Calculated properties

Task: estimate the result of a mean-field microkinetic model on RPBE//rev-vdW-DF2 (worse than guessing on published processes) for Ni growth on Ni(111) by thermal ALD with Ni(iPr-dad)2, O₂ and NH₃ pulses, in that order (doses: 10 Pa for 2 s then 100 Pa for 10 s then 100 Pa for 10 s, with 5 s purges, iPr-dad: 1,4-diisopropyl-1,4-diazabutadiene) (remark: this model missed its lab check; the model has no sink for the precursor's carbon, so any that stays limits growth; saturation is unsure, as dense layers rebuild the surface; no growth of Ni; that may be false, as this functional puts deposition too far uphill).
Answer: net Ni loading per cycle at T = 300 °C 0.00 atoms/nm² and net Ni loading per cycle at T = 400 °C 0.00 atoms/nm²

Task: estimate the result of a mean-field microkinetic model on r²SCAN+rVV10//rev-vdW-DF2 (worse than guessing on published processes) for Ni(CO)₄/Si₂H₆ thermal ALD of NiSi on Ni/Si-terminated NiSi(010), cell axes ordered b < a < c (doses: 10 Pa for 2 s then 100 Pa for 10 s, with 5 s purges) (remark: this model missed its lab check; growth from the precursor alone may be false; the model has no sink for the precursor's carbon, so any that stays limits growth; saturation is unsure, as dense layers rebuild the surface; unlimited, CVD-like growth from an endless supply of gas, off the film's composition, with solid C favoured; not yet steady).
Answer: net Ni loading per cycle at T = 300 °C 870 atoms/nm² and net Si loading per cycle at T = 300 °C 1800 atoms/nm²

Task: estimate the result of a mean-field microkinetic model on r²SCAN+rVV10//rev-vdW-DF2 (worse than guessing on published processes) for thermal ALD of Ni2Si on Ni-terminated δ-Ni2Si(100) (axes b < a < c) from Ni(iPr-dad)2, then Si2H6 (doses: 10 Pa for 2 s then 100 Pa for 10 s, with 5 s purges, iPr-dad: 1,4-diisopropyl-1,4-diazabutadiene) (remark: this model missed its lab check; growth from the precursor alone may be false; the model has no sink for the precursor's carbon, so any that stays limits growth; saturation is unsure, as dense layers rebuild the surface; no growth of Ni2Si, with solid SiC favoured; that may be false, as this functional puts deposition too far uphill; a gap in growth may be false, as a full layer can jam in the model).
Answer: net Ni loading per cycle at T = 400 °C 0.031 atoms/nm² and net Si loading per cycle at T = 400 °C 0.062 atoms/nm²